Calculated properties

tetragonal Mg₂Y₃Ag(110) in P4/mmm, 10.4-Å-thick slab
functional: PET-MAD-S 1.6 (machine-learned potential)
surface energy: 1.02 J m-2

monoclinic TiSn₃SAsSe₆ in Pm, intermediate pair configuration
functional: DFT (LDA)
electronic density of states near the Fermi level (within about 0.4 eV): 0.290 states/eV per atom

monoclinic AuAlSeS in Cm
functional: PBEsol+D3(BJ)
remark: doubtful
directional harmonic mean hole mass ⟨1/mh*⟩⁻¹: 0.630 m_0

tetragonal Fe₂PtPdGaSi in P4mm
functional: DFT (r2SCAN)
electronic density of states near the Fermi level (within about 0.4 eV): 0.540 states/eV per atom
spin polarization near the Fermi level: -61.16 %
maximum site-projected spin moment: 2.569 μ_B

tetragonal FeCoPd₂(100) in I4/mmm, 7.5-Å-thick slab
functional: TASK
total magnetic moment per atom: 1.52 μB/atom

triclinic CsMnTe₂ in P-1
functional: DFT-PBEsol
maximum site-projected spin moment: 3.366 μ_B

cubic TiRuCoAl in F-43m
functional: SevenNet-0 (machine-learned potential)
K0: 209 GPa

LuCoH3 in Cmcm, (100) surface, 3.5 Å film
functional: HSEsol
remark: doubtful: this k-mesh is coarse for a metal
electron affinity: 2.03 eV